Calculated properties

formula, system, method, remark, result
polar o-phase (Pca21) HfO2 (001) film with 6 layers of metal ions and vacuum on both sides, "polar axis c, with 2 × (F⁻ added on the positive face and O replaced by F on the negative face) per 26 Å² cell, faces named by its polarization as cut", r2SCAN on r2SCAN+rVV10 geometries, "not checked against measurements; the film left that phase as it relaxed, and what it became depends on the search; rough, as the bare film leaves this phase", "E(modified film + released H2O) − E(bare film + consumed HF), per pair of charges added to the faces -2.935 eV"
a free-standing (001) film of 6 cation layers cut from polar orthorhombic (Pca21) ZrO2, "polar axis c, with 1 H2O taken up on each face and 1 × (H⁺ taken off on the positive face and H⁺ added on the negative face) per 27 Å² cell", r2SCAN on r2SCAN+rVV10 geometries, "not checked against measurements; rough, as the bare film leaves this phase", H2O adsorption energy per cell relative to the bare film (negative = favorable) -3.005 eV
polar o-phase (Pca21) Hf0.5Zr0.5O2 (011) film with 8 layers of metal ions and vacuum on both sides, "polar axis c, Hf and Zr in alternate planes, with 2 H2O taken up on each face per 37 Å² cell", one-shot HSE06 on r2SCAN+rVV10 orbitals and geometries, "the same calculation in r2SCAN+rVV10 missed its lab check; includes the effect of the field from its faces' net charge; it may have no barrier to the lower form; rough, as the bare film leaves this phase; only metastable", "energy of adsorption on the initially bare film, per H2O (negative when energetically favoured) -1.049 eV"